## InP (indium monophosphide), indium monovacancy, charge state -3
r²SCAN results
remark: such values missed their lab check, which had only other elements; one k-point can split like atoms by about 0.3 eV
ΔE_B(P 2p) relative to the perfect crystal (initial state, mean of 4 atoms 2.2 Å from the defect centre): -1.21 eV
ΔE_B(In 3d) relative to the perfect crystal (initial state, mean of 12 atoms 4.0 Å from the defect centre): -0.81 eV